{"compound": "intermetallic UNi4In", "space_group": "F-43m", "system": "Cd replacing In (Cd_In), substituted fraction x = 1/4", "method": "GGA-PBEsol", "remark": "doubtful", "N(E) within ~0.4 eV of EF [states/eV per atom]": 1.770, "net spin magnetization integrated over the cell [Bohr magnetons]": 0.000}
{"compound": "iridium platinum nickel silicide (IrPt4NiSi4)", "space_group": "Pm", "method": "GGA-PBEsol", "N(E) within ~0.4 eV of EF [states/eV per atom]": 0.398}
{"compound": "A15 V3Sn", "space_group": "Pm-3n", "system": "Mo replacing vanadium (Mo_V), 4.17% Mo doping", "method": "GGA-PBEsol", "N(E) within ~0.4 eV of EF [states/eV per atom]": 1.317}
{"compound": "In3GaPSb3", "space_group": "R3m", "system": "neutral Ga interstitial, 32-atom cell", "method": "optB86b-vdW", "N(E) within ~0.4 eV of EF [states/eV per atom]": 0.145}
{"compound": "hafnium nitride (Hf3N)", "space_group": "P6322", "system": "Mo replacing Hf (Mo_Hf), substituted fraction x = 1/18", "method": "mBEEF", "N(E) within ~0.4 eV of EF [states/eV per atom]": 0.561}
{"compound": "ordered Ca2IrRhAl0.5Ga0.5", "space_group": "C2", "method": "HSE06 hybrid DFT", "N(E) within ~0.4 eV of EF [states/eV per atom]": 0.323, "ΔE_mix vs. Imm2 Ca2IrRhGa and Imm2 Ca2IrRhAl [meV/atom]": 0.401}
{"compound": "Mo4AlGeC2", "space_group": "P-6m2", "system": "neutral Mo-site vacancy (V_Mo) (site 1 of 2), 32 atoms/cell", "method": "LAK", "N(E) within ~0.4 eV of EF [states/eV per atom]": 0.500}
{"compound": "Zr2TiSe3Te3", "space_group": "P3m1", "system": "P replacing Se (P_Se) (site 3 of 3), substituted fraction x = 1/12", "method": "rVV10", "N(E) within ~0.4 eV of EF [states/eV per atom]": 0.325}
{"compound": "intermetallic Co4Cu", "space_group": "P-6m2", "method": "HSE06 hybrid DFT", "remark": "doubtful: the run may have ended in a false, metastable or unconverged electronic or spin state", "N(E) within ~0.4 eV of EF [states/eV per atom]": 0.421, "spin polarization around the Fermi energy [%]": -47.24, "largest local magnetic moment (spin contribution) [Bohr magnetons]": 2.194}
{"compound": "intermetallic Fe6In2SnPb3", "space_group": "Imm2", "method": "r2SCAN meta-GGA", "remark": "not the ground state", "N(E) within ~0.4 eV of EF [states/eV per atom]": 0.551, "spin polarization around the Fermi energy [%]": -28.21, "GH [GPa]": 41.78, "Young's modulus (Voigt–Reuss–Hill average) [GPa]": 105.0, "largest local magnetic moment (spin contribution) [Bohr magnetons]": 2.737, "ΔE_mix vs. P6/mmm Fe3InSn2 and P6/mmm Fe3InPb2 [meV/atom]": 6.31}
{"compound": "fluorite-type cobalt disilicide", "system": "As replacing Co (As_Co), substituted fraction x = 1/8", "method": "DFT-LDA", "N(E) within ~0.4 eV of EF [states/eV per atom]": 0.242}
{"compound": "vanadium tungsten oxide (VW3O8)", "space_group": "Immm", "method": "r2SCAN meta-GGA", "N(E) within ~0.4 eV of EF [states/eV per atom]": 0.315, "spin polarization around the Fermi energy [%]": -21.76, "largest local magnetic moment (spin contribution) [Bohr magnetons]": 1.786, "ΔE_mix vs. P42/mnm VO2 and P42/mnm WO2 [meV/atom]": -61.80}
{"compound": "cobalt gold silicide (Co2AuSi4)", "space_group": "R-3m", "system": "Li replacing Au (Li_Au), substituted fraction x = 1/4", "method": "HSE06 hybrid DFT", "N(E) within ~0.4 eV of EF [states/eV per atom]": 0.294}
{"compound": "ordered Ge0.75Si0.25", "space_group": "R-3", "system": "neutral Ge-site vacancy (V_Ge), 64 atoms/cell", "method": "DFT-LDA", "N(E) within ~0.4 eV of EF [states/eV per atom]": 0.180}
{"compound": "GeSi6C", "space_group": "R3m", "system": "Ga substituting for Ge, 1 in 4", "method": "optPBE-vdW", "N(E) within ~0.4 eV of EF [states/eV per atom]": 0.128}
{"compound": "intermetallic Co2NiCuAl4", "space_group": "Pmm2", "system": "Mn replacing Co (Mn_Co) (site 2 of 2), substituted fraction x = 1/8", "method": "GGA-PBEsol", "N(E) within ~0.4 eV of EF [states/eV per atom]": 0.485}